Crystal, Space group, Case, Method, Remark, Result, lab value
Ge7S6Te, R-3m, -, PBEsol, -, calculated bandgap 0.0 eV, -
tetragonal MnPd₂Co, I4/mmm, -, PBEsol, -, V/N 13 Å³/atom, -
InYPo2, R-3m, -, TM, -, mean density of states in a window of roughly ±0.2 eV centred on E_F 0.130 states/eV per atom, -
tetragonal CdHg₄Se₅, I4̄, -, vdW-DF2, without LO-TO splitting, ω_max(Γ) 156 1/cm, -
Cu2BiMnSe4, I-42m, on the lattice of Cu2InMnSe4, PBEsol, -, mean density of states in a window of roughly ±0.2 eV centred on E_F 0.356 states/eV per atom; spin polarization around the Fermi energy 85.47 %; maximum atom-resolved spin moment 3.552 μB, -
cubic RhPtAl₂, Fm3̄m, fixed RhNiAl₂ cell, MACE-MPA-0 (machine-learned potential), -, bulk modulus 296 GPa, -
Br3F, Cmc21, -, PET-MAD-S 1.6+D3(BJ) (machine-learned potential), -, lowest ω_opt(Γ) (< 0 if imaginary) -25.34 1/cm, -
LiNbO3, R3m, -, HSE06, -, calculated bandgap 4.3 eV, "LiNbO3 (trigonal, R3c): band gap = 4.2 eV (single crystal)"
Cs3RhH6, Fm-3m, -, HSE06, -, calculated bandgap 4.3 eV, -
SrAg4Zn, P-6m2, +1% biaxial strain in the (0001) plane, r2SCAN, -, lattice constant a 5.821 angstrom; cell parameter along the c axis 4.365 angstrom; ρ 7.576 g/cm³; avg. NN distance r_NN 2.845 angstrom; shortest Zn nearest-neighbour distance 2.734 angstrom; maximum first-shell bond length around zinc 2.734 angstrom, -
tetragonal V₅Ta₃, P4/mmm, -, r2SCAN, -, formation energy per atom 0.0 eV/atom, -
trigonal CoAg₃Sn₄, P3̄m1, -, r2SCAN, -, formation energy per atom 0.1 eV/atom, -
CoPtNi6, P-6m2, -, PBEsol, without LO-TO splitting, ω_max(Γ) 295 1/cm, -
Co2NiGa, P4/mmm, -, GAM, -, mean density of states in a window of roughly ±0.2 eV centred on E_F 1.394 states/eV per atom; mean carrier speed at the Fermi energy 1.718 10⁵ m/s; spin polarization around the Fermi energy -74.49 %; maximum atom-resolved spin moment 1.672 μB, -
cubic HfAuCu₄, F4̄3m, -, SCAN, -, calculated bandgap 0.0 eV, -
orthorhombic HfZr₄In, Cmmm, -, HSE06, -, calculated bandgap 0.0 eV, -
orthorhombic Nb₇C₂N₅, Immm, "biaxial ε_∥ = -1%, (010) plane", r2SCAN, -, mean density of states in a window of roughly ±0.4 eV centred on E_F 0.415 states/eV per atom; strain energy 4.848 meV per atom; mean biaxial stress (tension positive) -7.085 GPa, -
monoclinic tetrafluoromethane, C2/c, -, HSE06+D3, -, lowest ω_opt(Γ) (< 0 if imaginary) 36.61 1/cm, -
tetragonal CdCu₈, I4/mmm, -, r2SCAN, -, V/N 12 Å³/atom, -
SrCaGe4O10, P1, -, HSE06, -, calculated min. direct gap 4.517 eV, -
monoclinic BaHfS₄, C2/c, -, HSE06, -, calculated min. direct gap 2.946 eV; reciprocal of the direction-averaged inverse hole effective mass 1.138 m₀, -
trigonal SnPb₂STe₂, P3̄m1, -, PBEsol, -, V/N 30 Å³/atom, -
monoclinic MoTlOCl₄, C2, "+3% [001] uniaxial strain, lateral dimensions fixed", r2SCAN+rVV10, -, net spin moment 0.1 μB per atom, -
triclinic TlIBr₆, P1̄, -, HSE06, doubtful: it includes the strain energy of another functional's geometry, formation energy per atom -0.3 eV/atom, -
rhombohedral Ga₃N₂As, R32, -, r2SCAN+rVV10, -, formation energy per atom -0.1 eV/atom, -
hexagonal platinum ditelluride, P6₃mc, -, RPA@r2SCAN, -, E − E_1T 12.26 meV per atom, -
TaWCo6, Pmm2, -2% biaxial strain in the (001) plane, r2SCAN, -, mean density of states in a window of roughly ±0.2 eV centred on E_F 0.686 states/eV per atom; spin polarization around the Fermi energy -31.21 %; maximum atom-resolved spin moment 0.966 μB, -
tetragonal KCdCl₂Br, P4/mmm, -, HSE06, -, calculated bandgap 2.7 eV, -
tetragonal Sr₂ScTaO₆, P4/mmm, -, PBEsol, -, formation energy per atom -3.2 eV/atom, -
rhombohedral Co₂PtAl₄, R3m, "R3m configuration, 75% heteroatomic pairs", BEEF-vdW, -, mean density of states in a window of roughly ±0.4 eV centred on E_F 0.451 states/eV per atom, -
tetragonal HfW₂CrN₂, P4mm, -, r2SCAN, -, calculated bandgap 0.0 eV, -
CuInOTe, P4/nmm, -, mTASK, -, mean density of states in a window of roughly ±0.2 eV centred on E_F 0.286 states/eV per atom, -